Simulation summary

r2SCAN+rVV10 predicts that ZrNb2AsTe3 [P21/m] has a ΔH_f of -0.80 eV atom⁻¹.